Task: estimate the r2SCAN meta-GGA result for Cu<sub>3</sub>Au<sub>3</sub>Ga (#176).
Answer: compression modulus 145 GPa

Task: estimate the r2SCAN meta-GGA result for Sc<sub>2</sub>Pt<sub>2</sub>CuZn (#72).
Answer: width of the hyperbolic frequency range 0.00 eV and average imaginary part of the interband relative permittivity (800–2500 nm) 36